When the (001) facet of rock-salt PbTe (film thickness 16.1 Å) is calculated with HSE06, the ionisation energy is 4.77 eV. In experiments on PbTe (Fm-3m), the ionisation energy is 4.9 eV (photoemission threshold).
We ran rev-vdW-DF2 on a sheet of BN (P-6m2) (2 layers) (remark: doubtful) and found that its ionisation energy is 6.04 eV.
We ran LDA on a two-dimensional crystal of Bi₂Te₂Se (R3̄m) (N = 2 layers) and found that its ionisation energy is 5.28 eV.
When the (001) facet of α-cristobalite SiO₂ (film thickness 5.3 Å) is calculated with PBE, the ionisation energy is 7.93 eV. Measurements on SiO2 (amorphous) find an ionisation energy of 9.4 eV.
When the (100) surface of In2Ga3P5 (Imm2) (4.0 Å film) is calculated with WC, the ionisation energy is 5.54 eV.
When the (001) facet of iron pyrite (FeS₂) (film thickness 8.0 Å) is calculated with PBEsol (remark: doubtful), the ionisation energy is 4.94 eV.
When the Br_I defect in a sheet of magnesium iodide MgI₂ (site fraction 1/24) is calculated with PBE, the ionisation energy is 6.47 eV.
When a two-dimensional crystal of BiSbSeTe₂ (C2/m) (1 monolayer) is calculated with HSE06@PBE, the ionisation energy is 5.30 eV.
We ran PBEsol on the (001) facet of α-cristobalite GeO₂ (P4₁2₁2) (film thickness 9.0 Å) and found that its ionisation energy is 8.07 eV.
When the (100) surface of MgSiO3 (C2/m) (15.6 Å film) is calculated with PBE, the ionisation energy is 6.54 eV.
We ran PBE on the (112̄0) facet of Sn₂GeSeTe₂ (P3m1) (film thickness 4.3 Å) and found that its ionisation energy is 4.77 eV.
When a two-dimensional crystal of Mo₃Se₅Te (Cm) (N = 2 layers) is calculated with rev-vdW-DF2 (remark: doubtful), the ionisation energy is 4.98 eV.
We ran PBE+D3 on the (112̄0) facet of ordered Sn₀.₅Ge₀.₂₅Si₀.₂₅ (R3m) (H-terminated 6.4 Å slab) and found that its ionisation energy is 4.45 eV.
We ran PBE on the (112̄0) facet of GaCaGeH (P3m1) (film thickness 10.4 Å) and found that its ionisation energy is 4.16 eV.
When the (11-20) surface of SnSiGe2 (P3m1) (6.2 Å film, hydrogen-capped) is calculated with LDA, the ionisation energy is 4.88 eV.
When the (110) surface of SrCaTe2 (P4/mmm) (16.2 Å film) is calculated with LAK, the ionisation energy is 4.79 eV.
When a (101̄0) thin film of gallium nitride GaN (approx. thickness 14 Å, In instead of the outermost Ga) is calculated with PBE+D3, the ionisation energy is 4.58 eV.
We ran HSE06 on the (112̄0) facet of ordered Ga₀.₂₅Al₀.₇₅P₀.₇₅As₀.₂₅ (R3m) (film thickness 3.9 Å) and found that its ionisation energy is 6.31 eV.
When the (010) facet of ordered MgSe₀.₇₅Te₀.₂₅ (Cm) (film thickness 8.6 Å) is calculated with LDA, the ionisation energy is 6.29 eV.
We ran PBE+D3(BJ) on the (112̄0) facet of wurtzite SnC (H-terminated 5.3 Å slab) and found that its ionisation energy is 4.94 eV.
When the (010) surface of GeSiO4 (Cmmm) (6.1 Å film) is calculated with HSE06@PBE, the ionisation energy is 9.34 eV.
We ran PBE on the (0001) facet of calcium magnesium antimonide CaMg₂Sb₂ (P3̄m1) (film thickness 7.5 Å) and found that its ionisation energy is 3.74 eV.
We ran HSE06@PBE on the (101̄0) facet of hexagonal ZnTe (P6₃mc) (film thickness 7.4 Å) and found that its ionisation energy is 5.66 eV. In the lab, ZnTe (phase not stated) shows an ionisation energy of 5.76 eV (photothreshold).
When the (100) facet of ordered Ga₀.₂Al₀.₈P (I4̄) (film thickness 13.0 Å) is calculated with PBEsol, the ionisation energy is 5.55 eV.
We ran PW91 on a two-dimensional crystal of nickel tin bromide NiSnBr₆ (R3) (N = 2 layers) and found that its ionisation energy is 6.47 eV.
We ran optB86b-vdW on a two-dimensional crystal of ordered SnSe₀.₅Te₀.₅ (P2₁/m) (N = 2 layers) and found that its ionisation energy is 4.49 eV.
We ran optB86b-vdW on the (112̄0) facet of indium aluminum arsenide InAl₂As₃ (P3m1) (film thickness 8.3 Å) and found that its ionisation energy is 5.35 eV.
When a two-dimensional crystal of lead oxide PbO is calculated with WC, the ionisation energy is 4.55 eV.
We ran PW91 on the (001) facet of monoclinic HfO₂ (P2₁/c) (film thickness 10.5 Å) and found that its ionisation energy is 7.07 eV.
When the (100) surface of In3Ga2P5 (I-4m2) (8.2 Å film) is calculated with r²SCAN, the ionisation energy is 5.43 eV.
When a (100) thin film of indium gallium aluminum arsenide InGaAlAs₃ (thickness ≈ 8 Å, indexed as {100} in the underlying tetragonal cell, Sb substituted for the outermost As) is calculated with HSE06@PBE, the ionisation energy is 4.65 eV.
When the (112̄0) facet of SnSi₂Ge₃ (P3m1) (H-terminated 8.1 Å slab) is calculated with r²SCAN, the ionisation energy is 4.67 eV.